First-principles data

compound; case; method; remark; result
hydroxylated m-HfO₂(1̄11) slab with 2.3 singly coordinated and 2.3 bridge-bonded OH groups per nm² of surface; "surface Hf atom (bonded to 6 O, and to Cl of the adsorbate; 1.8 Å below the adsorbate-free surface's top heavy atom; one of 2 alike) beside intact adsorbed InCl3, coverage 0.76 per nm²"; HSE06 ΔSCF on r2SCAN+rVV10 geometries; "its lab check passed, but had no case like this; less sure for a transition metal in a compound"; Hf 4f7/2 chemical shift referenced to the substrate's own Hf 4f7/2 line 0.11 eV
F/AlN(0001) at θ = 0.75 F per surface Al; Hf atom (bonded to 4 N, and to 2 F of the surface) of intact adsorbed Hf(NMe2)4, coverage 1.00 per nm²; PBEsol ΔSCF on r2SCAN+rVV10 geometries; "not checked against measurements; the slab has an unscreened polarization field; partly dissociated, with a bond stretched by over 18%; a bond of the surface opens; less sure for a transition metal in a compound"; change in hafnium 4f7/2 binding energy from Hf bound to 4 N in tetrakis(dimethylamino)hafnium gas 1.99 eV